DFT results

HSE06 gives a hydrogen–oxygen defect pair (H(i)–O(i)) in 4H-SiC (P6_3mc) (in its lowest form at each charge) (remark: not checked against measurements) a minimum principal component of the elastic dipole tensor, charge state +1, Fermi level at the valence band maximum (positive for expansion) of 5.5 eV, an elastic dipole P_mid (intermediate eigenvalue, positive for outward expansion of the crystal), charge +1, E_F = VBM of 11.9 eV and a P_max(q = +1, E_F = E_VBM), largest eigenvalue of the elastic dipole tensor (positive = expansion) of 31.4 eV. DD-r2SCAN gives N on O's site next to a vacancy of O in HfO2 (Pca21) (in its lowest form at each charge) (remark: the supercell may bias an open shell's anisotropy; not checked against measurements) a minimum principal component of the elastic dipole tensor for q = 0 (positive = expansive) of -3.0 eV, a middle principal value of the elastic dipole tensor P_ij at q = 0 (positive = expands the crystal) of 1.0 eV and a highest principal component of the elastic dipole tensor, P_max (charge state 0, positive for expansion of the host) of 5.0 eV. DD-r2SCAN gives Li on Al's site next to interstitial H in wurtzite AlN (P63mc) (in its lowest form at each charge) (remark: the spin is unsure; not checked against measurements) a minimum principal component of the elastic dipole tensor, charge state +1, Fermi level at the valence band maximum (positive for expansion) of 5.2 eV, an elastic dipole P_mid (intermediate eigenvalue, positive for outward expansion of the crystal), charge +1, E_F = VBM of 5.5 eV and a P_max(q = +1, E_F = E_VBM), largest eigenvalue of the elastic dipole tensor (positive = expansion) of 15.4 eV. HSE06 predicts that N on Si's site next to N on Si's site in diamond cubic Si (Fd-3m) (in its lowest form at each charge) has a minimum principal component of the elastic dipole tensor for q = 0 (positive = expansive) of -35.5 eV, a middle principal value of the elastic dipole tensor P_ij at q = 0 (positive = expands the crystal) of -35.5 eV and a highest principal component of the elastic dipole tensor, P_max (charge state 0, positive for expansion of the host) of -2.2 eV.